{"formula": "KLiRhF₅", "sg": "C2/c", "xc": "r²SCAN", "volume [Å³/atom]": 14.0}
{"formula": "Ag₂Au₄In", "sg": "I4/mmm", "xc": "r²SCAN", "volume [Å³/atom]": 19.2}